Computed values

According to PBE0, CsRbSnBr3I3 [C2] (remark: doubtful: it includes the strain energy of another functional's geometry) has a ΔE_mix vs. Fmm2 Cs₂SnBr₃I₃ and Fmm2 Rb₂SnBr₃I₃ of 0.749 meV/atom.